Calculated properties

[r2SCAN+rVV10] Sr2Ni3 (P-3m1): NN Ni–Ni separation = 2.37 Å, first-neighbor distance r(Sr–Ni) = 2.74 Å
[r2SCAN] La2NiCuGe4 (Amm2): first-neighbor distance r(Ni–Ge) = 2.37 Å, first-neighbor distance r(Cu–Ge) = 2.39 Å, first-neighbor distance r(La–Ge) = 3.21 Å
[r2SCAN] Y3C4 (P4/mnc): NN C–C separation = 1.30 Å, first-neighbor distance r(Y–C) = 2.35 Å
[r2SCAN] 2H-strontium nickelate: first-neighbor distance r(Ni–O) = 1.86 Å, first-neighbor distance r(Sr–O) = 2.69 Å
[r2SCAN+rVV10] Ba2BS6 (P21/c): first-neighbor distance r(B–S) = 1.79 Å, NN S–S separation = 2.05 Å, first-neighbor distance r(Ba–S) = 3.08 Å
[r2SCAN+rVV10] (H3O)2MgZr2(SO4)6·2H2O (P1): first-neighbor distance r(H–O) = 0.96 Å, first-neighbor distance r(S–O) = 1.43 Å, first-neighbor distance r(Mg–O) = 1.97 Å, first-neighbor distance r(Zr–O) = 1.99 Å
[r2SCAN+rVV10] I-Cu2WS4 (I-42m): first-neighbor distance r(W–S) = 2.23 Å, first-neighbor distance r(Cu–S) = 2.30 Å
[r2SCAN+rVV10] KPbAsF6 (P3): first-neighbor distance r(As–F) = 1.81 Å, first-neighbor distance r(Pb–F) = 2.32 Å, first-neighbor distance r(K–F) = 2.56 Å
[r2SCAN+rVV10] BaCaRh2Ge2 (P4mm): first-neighbor distance r(Rh–Ge) = 2.46 Å, first-neighbor distance r(Ca–Rh) = 3.07 Å, first-neighbor distance r(Ba–Ge) = 3.34 Å
[r2SCAN+rVV10] Tl4ThSe4 (C2/m): first-neighbor distance r(Th–Se) = 2.89 Å, first-neighbor distance r(Tl–Se) = 3.01 Å
[r2SCAN+rVV10] BiCuF6 (C2/m): first-neighbor distance r(Cu–F) = 1.86 Å, first-neighbor distance r(Bi–F) = 2.24 Å
[r2SCAN] MgZrN2 (I41/amd): first-neighbor distance r(Zr–N) = 2.21 Å, first-neighbor distance r(Mg–N) = 2.23 Å
[r2SCAN+rVV10] Nb2NiSe4S2 (C2/m): first-neighbor distance r(Ni–Se) = 2.31 Å, first-neighbor distance r(Nb–S) = 2.50 Å
[r2SCAN+rVV10] Sr2IrCu (R3m): first-neighbor distance r(Ir–Cu) = 2.45 Å, first-neighbor distance r(Sr–Cu) = 3.13 Å, first-neighbor distance r(Sr–Ir) = 3.13 Å
[r2SCAN+rVV10] Tl2PuBrCl4 (R-3m): first-neighbor distance r(Pu–Cl) = 2.71 Å, first-neighbor distance r(Tl–Cl) = 3.17 Å, first-neighbor distance r(Tl–Br) = 3.32 Å
[r2SCAN+rVV10] YbSiTe3 (R-3): NN Si–Si separation = 2.30 Å, first-neighbor distance r(Si–Te) = 2.52 Å, first-neighbor distance r(Yb–Te) = 3.08 Å